Simulation summary

Task: estimate the ωB97M-V/SMD//B3LYP-D4 result for the aqueous cleavage of the Ge-Si bond of Ge(SiH3)(OH)2-SiH3 (a cluster model of SiGe) by OH⁻ (6 further explicit waters, etchant at 1 mol/L, associative path) (remark: this method missed its lab check; ωB97M-V's barriers for Ge and SiGe are far above those from measured etch rates).
Answer: free energy of activation ΔG_act (25 °C, max. rise from reactants or any prior minimum) 69.6 kJ mol⁻¹, log10 of the reaction rate per bond in 1/s from the Eyring equation at 25 °C with 1 M etchant 0.6 and base-10 logarithm of the second-order rate constant per bond in L/(mol·s) from the Eyring equation at 25 °C and infinite dilution 0.6

Task: estimate the r²SCAN-D4/SMD//B3LYP-D4 result for the aqueous oxidation of the Si-Si bond of Si(OH)3-SiH2F (a cluster model of silicon) by peracetic acid (3 further explicit waters, etchant at 1 mol/L, multistep oxidation) (remark: this method missed its lab check; a lower path may exist).
Answer: free energy of activation ΔG_act (25 °C, max. rise from reactants or any prior minimum) 25.7 kJ mol⁻¹ and log10 of the reaction rate per bond in 1/s from the Eyring equation at 25 °C with 1 M etchant 8.3

Q: What does ωB97M-V/SMD//B3LYP-D4 give for the aqueous oxidation of the Ge-Si bond of Ge(OH)3-SiH3 (a cluster model of SiGe) by H2O2 with HF (3 further explicit waters, etchant at 1 mol/L, its parts already together, an alternative to the lowest path found, multistep oxidation) (remark: this method missed its lab check; rough, as a constrained structure stands in for a saddle; ωB97M-V's barriers for Ge and SiGe are far above those from measured etch rates)?
A: The free energy of activation ΔG_act (25 °C, max. rise from reactants or any prior minimum) is 89.1 kJ mol⁻¹.

Q: What does ωB97M-V/C-PCM//B3LYP-D4 give for the aqueous etch step in which the Si-O bond of the Sn-silicate cluster SiF3-OSn(OH)3 is acid-hydrolyzed with H3O⁺ (associative attack at 1 molar etchant, with 3 more water molecules included explicitly) (remark: this method missed its lab check; a structure keeps a stray imaginary mode; the metal has fewer neighbors than in many solids, so may react far more easily than its film; the metal may hold too few waters; forms with a further bridge, which can be much lower, were left out)?
A: The free energy of activation ΔG_act (25 °C, max. rise from reactants or any prior minimum) is 44.6 kJ mol⁻¹ and the log10 of the reaction rate per bond in 1/s from the Eyring equation at 25 °C with 1 M etchant is 5.0.